Tl2O (thallium oxide) (R-3m, rhombohedral) was studied in r2SCAN, where its calculated energy band gap equals 0.75 eV.